First-principles data

r²SCAN run on ZrAl3 [Pm-3m], at 12 GPa finished: near-Fermi-level density of states (DOS, window half-width ≈ 0.2 eV) = 0.387 states/eV per atom, average electron speed at the Fermi level = 8.147 10⁵ m/s
LAK run on TaW3 [Immm] finished: near-Fermi-level density of states (DOS, window half-width ≈ 0.2 eV) = 0.335 states/eV per atom, average electron speed at the Fermi level = 7.754 10⁵ m/s
LDA run on PdCoO₂ delafossite, +2.4% biaxial strain in the (0001) plane, other dimensions held finished: near-Fermi-level density of states (DOS, window half-width ≈ 0.2 eV) = 0.184 states/eV per atom, average electron speed at the Fermi level = 4.745 10⁵ m/s, E(ε) − E(0) = 16.41 meV/atom, half-trace of the in-plane stress tensor (compression negative) = 10.99 GPa
HISS+SOC run on YScC [P2/m], +1.6% uniaxial strain along [010] finished: near-Fermi-level density of states (DOS, window half-width ≈ 0.2 eV) = 0.299 states/eV per atom, E(ε) − E(0) = 2.821 meV/atom, axial stress under uniaxial loading (tensile positive) = 2.865 GPa
HSE03 run on LaNiCuGa [R3m], +1.5% uniaxial strain along [1-100] finished: near-Fermi-level density of states (DOS, window half-width ≈ 0.2 eV) = 0.633 states/eV per atom, average electron speed at the Fermi level = 4.312 10⁵ m/s, E(ε) − E(0) = 1.091 meV/atom, axial stress under uniaxial loading (tensile positive) = 1.280 GPa
r2SCAN+SOC run on ordered Hf₀.₅Zr₀.₅TaSi [Fmm2] finished: near-Fermi-level density of states (DOS, window half-width ≈ 0.2 eV) = 0.535 states/eV per atom
rev-vdW-DF2 run on Sr₂Zn₂In₂Cd₃Ga [C2] finished: near-Fermi-level density of states (DOS, window half-width ≈ 0.2 eV) = 0.448 states/eV per atom
GGA-PBEsol run on RbCoSe₂ [I4̄m2] finished: near-Fermi-level density of states (DOS, window half-width ≈ 0.2 eV) = 0.915 states/eV per atom, polycrystalline shear modulus in the Voigt-Reuss-Hill approximation = 22.39 GPa, Young's modulus E in the Hill approximation = 56.47 GPa, second-order elastic constant C11 = 84.18 GPa, second-order elastic constant C12 = 23.50 GPa, second-order elastic constant C13 = 26.98 GPa
LDA run on Sc3SbBi2 [P-3m1] finished: near-Fermi-level density of states (DOS, window half-width ≈ 0.2 eV) = 0.199 states/eV per atom, polycrystalline shear modulus in the Voigt-Reuss-Hill approximation = 35.98 GPa, Young's modulus E in the Hill approximation = 92.60 GPa, second-order elastic constant C11 = 118.3 GPa, second-order elastic constant C12 = 41.54 GPa, second-order elastic constant C13 = 57.87 GPa
optB88-vdW run on Au₂SnSTe₂ [P3m1] finished: near-Fermi-level density of states (DOS, window half-width ≈ 0.2 eV) = 0.554 states/eV per atom
r²SCAN run on LaY₄ [I4/m] finished: near-Fermi-level density of states (DOS, window half-width ≈ 0.2 eV) = 1.627 states/eV per atom, Drude plasma energy ħω_p averaged over directions = 2.869 eV, in-plane Drude plasma frequency = 2.582 eV, ωp ∥ c = 3.370 eV, ρ0λ averaged over transport directions = 16.83 10⁻¹⁶ Ω m², in-plane ρλ product = 21.20 10⁻¹⁶ Ω m²
LDA run on ZnNiGaAl [P4mm] finished: near-Fermi-level density of states (DOS, window half-width ≈ 0.2 eV) = 0.300 states/eV per atom, average electron speed at the Fermi level = 7.535 10⁵ m/s